DFT results

Formula & Symmetry & Case & Method & Density of states within about 0.4 eV of the Fermi energy [states/eV per atom] \\
\hline
cubic Ta$_{3}$Sn & Pm$\bar{3}$n, No. 223 & substitutional Na on the Ta site, on 1 of 24 sublattice sites & HSE06 & 0.667 \\